According to r2SCAN, CdInAsTe in R3m has a crystal density of 5.63 g/cc, an E_compound − E_competing phases of 43 meV atom⁻¹ and an electronic density of states at the Fermi level N(E_F) of 0.00 per eV per atom. At the r2SCAN+rVV10 level, Hg₂CdTe₂S in No. 36 shows a crystal density of 7.10 g/cc, an E_compound − E_competing phases of 56 meV atom⁻¹ and a cohesive energy (E_coh) of 2.13 eV per atom.